Calculations on technetium substituting for aluminum in alpha-Al₂O₃ in R3̄c, no. 167 (charge +2, spin 1, about C1 symmetry, nucleus: Al with 6 O at 1.81 to 2.04 Å, 2.89 Å from the atom with the most spin) with hybrid DFT (HSE06) yield a ²⁷Al C_Q of -3.39 MHz, an EFG asymmetry parameter η of 0.10, an atomic spin population (Voronoi partitioning) of 0.004 electrons, a local s-channel spin population (PAW-sphere projection) of 0.002 electrons and a p-projected spin magnetization within the atom's PAW sphere of 0.001 electrons. Calculations on chromium substituting for aluminum in AlN (charge 0, spin 3/2, about Cs symmetry, nucleus: Al with 4 N at 1.89 to 1.90 Å, 3.13 Å from the atom with the most spin) with hybrid DFT (HSE06) yield a ²⁷Al C_Q of 2.03 MHz, an EFG asymmetry parameter η of 0.20, an atomic spin population (Voronoi partitioning) of 0.006 electrons, a local s-channel spin population (PAW-sphere projection) of 0.001 electrons, a p-projected spin magnetization within the atom's PAW sphere of 0.002 electrons and an atomic d spin population ρ_d (PAW sphere) of 0.001 electrons.